Calculated properties

crystal & space group & functional & electron effective mass m* [m_0] \\
\hline
SrZnSi₂O₆ & C2/c, No. 15 & r²SCAN & 0.41 \\
LiCuWSe4 & I222 & r²SCAN+D4 & 1.09 \\
Rb₂RhInH₆ & Fm3̄m, No. 225 & r²SCAN & 0.36 \\
Rb₂PdS₂ & Immm, No. 71 & r²SCAN+rVV10 & 0.95 \\
MnBr3 & P-1 & r²SCAN+rVV10 & 3.66 \\
HgSbO₃ & P3̄1m, No. 162 & r²SCAN & 0.21 \\
K₂SrNb₂O₇ & I4/mmm, No. 139 & r²SCAN & 0.47 \\
CaMg₄SiSb₂ & R3̄m, No. 166 & r²SCAN & 0.27 \\
TlInSeS & P63/mmc & r²SCAN+rVV10 & 0.42 \\
LiSbSe₂ & Fd3̄m, No. 227 & r²SCAN & 0.29 \\
Li₂PtH₆ (lithium hexahydridoplatinate(IV)) & Fm3̄m, No. 225 & r²SCAN & 0.39 \\
K₂RhInH₆ & Fm3̄m, No. 225 & r²SCAN & 0.28 \\